Computed values

[LAK] A15 Cr3Si, Ti_Cr, 1 in 24 (remark: doubtful: it includes the strain energy of another functional's geometry): substitution energy E_sub = -0.61 eV
[SevenNet-0 (machine-learned potential)] LaY2AlO6 (Cmc21): volume = 14.2 Å³ per atom
[DFT (PBE)] Ni3Sn (P63/mmc), neutral Ni vacancy, 24-atom cell: average outward movement of the atoms coordinating the defect site = -0.015 Å, maximum host-atom displacement = 0.079 Å
[DFT (PBE)] BaCo2As2 (I4/mmm): electronic density of states near the Fermi level (within about 0.2 eV) = 0.886 states/eV per atom, spin polarization ratio near the Fermi energy = 23.43 %, maximum local spin moment = 0.191 μ_B
[WC] NbC, (0001)-oriented film, about 9 Å thick, with Al for the outermost Nb: vacuum work function = 4.96 eV
[DFT (PBEsol)] SiO2 (Pna21), (010) surface plane, 14.3 Å film: electron affinity = 4.31 eV [experiment: SiO2 (phase not stated): electron affinity 0.9 eV]
[vdW-DF-C09] Rh, (111) surface plane, 10.9 Å film: surface energy σ = 2.79 J m-2
[DFT (PBE)] CuPt-type Ga2AsSb, (11-20) surface plane, 6.3 Å film: electron affinity = 4.70 eV
[PBE+D3(BJ)] WTiS2Se2 (Cm), free-standing 2D crystal, 2 layers: energy of cleavage = 0.59 J m-2
[DFT (PBEsol)] bcc Fe (Im-3m), (110) surface, 5.9 Å film: vacuum work function = 5.03 eV [experiment: work function 5 eV (single crystal, (110) face)]
[DFT (PBEsol)] Mg2GeSiO6 (R3), Au_Mg (site 2 of 2), 1 in 8: substitution energy E_sub = 8.25 eV
[PET-MAD-S 1.6 (machine-learned potential)] CsRbPt3S4 (Fmm2): volume = 26.7 Å³ per atom
[DFT (PBEsol)] Nb2O5 (Pmmn), (100) surface plane, 9.5 Å film: surface energy σ = 0.78 J m-2
[DFT (PBE)] ε-Ag3Sn, (100) surface plane, 12.2 Å film: electronic density of states near the Fermi level (within about 0.2 eV) = 0.286 states/eV per atom
[HSE06@PBE] GeSi3O8 (C2), v_Si× (site 2 of 2), 24-atom cell: calculated widest band gap in the vicinity of the Fermi level = 2.895 eV, calculated E_gap (HOMO-LUMO) = 2.075 eV, total spin moment per cell = 4 μ_B, maximum local spin moment = 0.580 μ_B
[DFT (PBE)] baddeleyite (ZrO2), (001) surface plane, 10.4 Å film: electron affinity = 3.42 eV [experiment: ZrO2 (phase not stated): electron affinity 2.4 eV]
[PET-OMat-S (machine-learned potential)] Co2NiAl3 (P-3m1): mixing energy relative to NiAl and CoAl in the Pm-3m structure = 23.05 meV/atom
[DFT (PBE)] CrMnTe2 (P4/mmm), (110) surface, 5.7 Å film: nearest-neighbor distance averaged over all atoms = 2.756 Å, slab thickness between the outermost nuclei = 3.284 Å, shortest nearest-neighbor distance = 2.752 Å
[rev-vdW-DF2] ZrN, (10-10)-oriented film, about 8 Å thick, with Nb for the outermost Zr: vacuum work function = 3.69 eV
[PET-OMat-S (machine-learned potential)] V2Sn2S6TeSe (P3m1) (remark: doubtful: it includes the strain energy of another functional's geometry): formation enthalpy = -0.48 eV/atom
[DFT (PBE)] MgZn3O4 (R-3m), N_O (next to 6 Zn), 1 in 16: cell length a = 3.046 Å, c lattice constant = 29.91 Å, mean dopant-site bond length (CN = 6) = 2.129 Å, relative variation of the volume per atom = -0.019 %
[DFT (PBEsol)] MnAu2 (I4/mmm), (001) surface, 17.2 Å film: vacuum work function = 4.97 eV
[DFT (PBEsol)] ZrMo2N3 (Cmc21), (010) surface, 22.5 Å film: vacuum work function = 4.08 eV
[DFT (PBE)] Ga2Al2SnO8 (C2/m), P_O (next to 2 Al and 1 Sn), 6.25% P (remark: doubtful): total spin moment per cell = 1 μ_B